First-principles data

K2ZnSnTe4 [I-42m] / r2SCAN+rVV10 / field gradient Vzz (K): 1.60 ×10²¹ V/m² / field gradient's asymmetry (K): 0.19 / quadrupole coupling size (K): 2.34 MHz / highest NQR line (K): 1.18 MHz / field gradient Vzz (Zn): -0.52 ×10²¹ V/m² / field gradient's asymmetry (Zn): 0.00
Ce2N6PuSr3 [C2/m] / r2SCAN / electron density of states mass: 7.9 m_e / effective density of conduction states at 300 K: 5.6e+20 per cm³ / distance to the next conduction band of its spin: 0.01 eV / distance to the conduction bottom of the other spin: 0.13 eV / hole mass: 1.4 m_e / hole density of states mass: 1.1 m_e
HfMnNiAl5 [I4mm] / r2SCAN / mean Bader charge (Hf): 0.71 e / mean Bader charge (Mn): -1.08 e / mean Bader charge (Ni): -1.91 e / mean Bader charge (Al): 0.46 e
BaHfSe3 [P63/mmc] / r2SCAN+rVV10 / sunlight absorbed by an opaque piece: 72 % / daylight through a 10 nm film: 65 % / width of hyperbolic range: 0.00 eV / mean interband ε2 from 800 to 2500 nm: 5.2
AgPdTa3 [I4mm] / r2SCAN / mean Bader charge (Ta): 0.45 e / mean Bader charge (Pd): -0.85 e / mean Bader charge (Ag): -0.52 e
AlPd8Te2 [C2/m] / r2SCAN / electrons per atom (filled shells, Pd 4d): 9.3 / band centre from the Fermi level (filled shells, Pd 4d): -2.87 eV / electrons per atom (filled shells, Al 3p): 2.0 / band centre from the Fermi level (filled shells, Al 3p): -3.63 eV / electrons per atom (filled shells, Te 5s): 1.7 / band centre from the Fermi level (filled shells, Te 5s): -12.76 eV
AgCl4Cs [C2/c] / r2SCAN+rVV10 / field gradient Vzz (Cs): 3.02 ×10²¹ V/m² / field gradient's asymmetry (Cs): 0.07 / quadrupole coupling size (Cs): 0.250 MHz / highest NQR line (Cs): 0.054 MHz / field gradient Vzz (Ag): -8.25 ×10²¹ V/m² / field gradient's asymmetry (Ag): 0.11
rock-salt ErSb [Fm-3m] / r2SCAN+rVV10 / permittivity at 633 nm (ε1): 8.4 / permittivity at 633 nm (ε2): 12